Computed values

Calculations on intermetallic TaWCr₃Fe (space group P3̄m1, trigonal) with GGA-PBE yield a largest local spin magnetic moment μ_spin of 1.040 μB. With GGA-PBE, we obtain for the manganese nickel gold antimonide Mn₂NiAuSb₂ (space group R3m, rhombohedral) a D(E) averaged from about 0.2 eV below to about 0.2 eV above E_F of 0.244 states/eV per atom, a spin polarization ratio near the Fermi energy of 47.00 % and a largest local spin magnetic moment μ_spin of 4.048 μB. With GGA-PBEsol, we obtain for W3GeSi5 (space group Fmm2) (remark: doubtful) a D(E) averaged from about 0.2 eV below to about 0.2 eV above E_F of 0.108 states/eV per atom. With DFT-LDA, we obtain for Ge2SbGaTe5 (space group P3m1) (+0.5% biaxial strain in the (0001) plane) a D(E) averaged from about 0.2 eV below to about 0.2 eV above E_F of 0.275 states/eV per atom, an E(ε) − E(0) of 0.216 meV per atom and a mean biaxial stress (tension positive) of 0.339 GPa. Calculations on GaAl₇As₄Sb₄ (space group Cm, monoclinic) with GGA-PBEsol yield a conduction-band effective mass of 0.12 m_e. Calculations on Si2C3 (space group I-4m2) with Tersoff (force field) yield an average volume per atom of 9.4 Å³ per atom. Calculations on K2Ni4O7 (space group P-31m) with r2SCAN meta-GGA yield a total magnetic moment per atom of 0.00 μB/atom. With DFT-LDA, we obtain for Cd2AsI (space group R-3m) a bulk modulus of 53 GPa. Calculations on GeSi₃ (space group P3m1, trigonal) (at a pressure of 2 GPa) with revPBE yield a conduction-band effective mass of 0.29 m_e. Calculations on InAl₃Sb₂As₂ (space group C2, monoclinic) with GGA-PBEsol yield a mean Sb-site bond distance (CN = 4) of 2.691 Å. With PET-MAD-S 1.6+D3(BJ) (machine-learned potential), we obtain for the lithium mercury phosphide LiHgP (space group F4̄3m, cubic) a heat of formation of -0.35 eV/atom. Calculations on the titanium tin phosphide Ti₅SnP₆ (space group C2/m, monoclinic) with SevenNet-0 (machine-learned potential) yield a lowest zone-center optical phonon frequency (negative if imaginary) of 66.23 cm-1.